Simulation summary

triclinic Cd2Sn5O9Te2 [P1] by r2SCAN+rVV10 → mass density 6.18 g/cm³, energy relative to competing phases 27 meV/atom, cohesive energy 4.37 eV per atom
LiVN2 [I-42d] by r2SCAN meta-GGA → mass density 3.17 g/cm³, energy relative to competing phases 20 meV/atom, cohesive energy 4.95 eV per atom
cubic Ba2FeSbO6 [Fm-3m], (211) surface by r2SCAN+U → surface energy 1.2 J/m²
tetragonal Pb2TiVO6 [I4mm] by r2SCAN meta-GGA → shear modulus μ 46 GPa, E-modulus 113 GPa